Simulation summary

With PBE, we obtain for TiGe3O8 (C2/m) (lattice parameters set to SnGe3O8 values) an electron effective mass m* of 1.08 mₑ.
Calculations on a sheet of MoO3 (-0.75% biaxial strain in its plane) with PBE yield an electron effective mass m* of 0.62 mₑ.